Crystal, Symmetry, Case, Functional, Remark, Highest zone-center phonon frequency [cm⁻¹]
BaPb3Al2Bi2O12, I4mm, -, SevenNet-0 (machine-learned potential), without LO-TO splitting, 701
BiInSe3, -, sheet, PBE, without LO-TO splitting, 188
sodium cobalt iron fluoride Na2CoFeF6, #12, -, PBE, without LO-TO splitting, 399
ZnHgSeTe, #156, -, PBE, without LO-TO splitting, 164